compound; space group; system; theory; remark; result
amorphous In-Ga-Zn-O (In:Ga:Zn = 3:1:1); -; O atom (neighbours In at 2.14 Å (which has 6 O), In at 2.20 Å (6 O), In at 2.20 Å (5 O), In at 2.24 Å (6 O)), defect-free, melt-quenched sample 6, broadened by 1 eV, energy scale aligned to the experimental peak of ZnO; r2SCAN with half a core hole; "not checked against measurements; a learned potential made the glass"; "O K-edge σ_abs at peak 1 of 2 1.50 Mb; X-ray absorption cross-section σ at the 2nd of 2 O K-edge peaks 1.20 Mb"
(CH3)3CNH2* → CH3C(CH2)(CH3)NH2* + H* on ethylbenzene-precovered Mo(110) (1.7 molecules/nm²); -; 1.75 nm² cell, PhEt: ethylbenzene; rev-vdW-DF2; "this method missed its lab check on clean surfaces' barriers; the layer rearranges into a higher form than its reference, and a lower one may exist; the search may have missed a lower arrangement of the layer; the clean surface's cell may differ in width"; transition-state energy relative to that on the clean surface, both referenced to the gas phase 0.44 eV
wurtzite GaN; P63mc; Cd on Ga's site next to Cd on Ga's site, charge +1, spin 3/2, about C1 symmetry, nucleus: N with 3 Ga at 1.94 to 1.96 Å and 1 Cd at 2.23 Å, 3.6 Å from the atom with the most spin; r2SCAN on HSE06 geometries; in a test radical the isotropic part was over 25% off the all-electron value; "a_iso(¹⁴N) 4.64 MHz; dipolar hyperfine coupling T of ¹⁴N (A∥ = A_iso + 2T) 3.16 MHz"
non-crystalline Ga-Zn oxide of metal composition Ga:Zn = 5:1; -; "O atom (neighbours Ga at 1.78 Å (which has 4 O), Ga at 1.83 Å (6 O); 3.28 Å from the defect) at an O vacancy holding one H (charge +1; as H on metal; the missing O was bonded to 3 Ga; nearest metals Ga at 1.6 Å, Ga at 1.9 Å, Ga at 3.0 Å, Ga at 3.2 Å and Ga at 3.6 Å)"; r2SCAN ΔSCF; "not checked against measurements; a learned potential made the glass; includes a lasting rearrangement of the glass; without the cell's charged background, about 0.2 eV higher per unit of positive charge"; ΔEB(O 1s) with respect to the pristine-film O average -1.25 eV
adsorbate-free β-Ga2O3(010); -; "surface O atom (bonded to Ga, and to Si of the adsorbate; 0.7 Å above the adsorbate-free surface's top heavy atom) beside reacted SiF4 (split into F3Si (on Ga and O) and F (on Ga)), surface concentration Γ = 0.73 nm⁻²"; r2SCAN on r2SCAN+rVV10 geometries; "the surface is metastable, as it has a lower form; other products may be lower"; "Bader effective charge of oxygen in the ground state -1.48 e; net Bader charge of the core-ionized oxygen atom, core-hole charge included -0.83 e"
ordered Hf0.5Zr0.5O2; Pc; pair made of substitutional aluminum on the hafnium site and substitutional tungsten on the hafnium site, polar orthorhombic phase, Hf and Zr in alternate (001) planes, charge -2, spin 3/2, about C1 symmetry, nucleus: Hf with 7 O at 2.03 to 2.27 Å, 3.41 Å from the atom with the most spin; HSE; "hardly checked against measurements for such a metal; the isotropic part lacks core polarization"; "¹⁷⁷Hf A-tensor eigenvalue of smallest magnitude 4.80 MHz; intermediate-magnitude principal value of the ¹⁷⁷Hf hyperfine tensor 5.11 MHz; largest-magnitude principal value of the ¹⁷⁷Hf hyperfine tensor 5.60 MHz"
Cu (copper); Fm-3m; ordered alloy with Ga on 1 of 16 Cu sites, neutral Im-3m Cu15Ga cell, [110] uniaxial tensile loading, all other stresses relaxed to zero; r²SCAN; -; "transverse strain ε_[001] under an applied tensile strain of 8.1% -8.1 %; transverse strain ε_[001] under an applied tensile strain of 8.8% -8.9 %; transverse strain ε_[001] under an applied tensile strain of 10% -10.6 %"
H interstitial near the o-HfO2(100)/a-Al2O3 interface; -; 0.2 Å into the amorphous Al2O3 from interface 1, bonded to 1 O at charge +1, bonded to 2 Al at charge -1, Fermi level at the VBM of orthorhombic HfO2, against H2 molecules; HSE; "one site in one model; its depth differs with its charge; not checked against measurements"; E_f (q = -1) 4.93 eV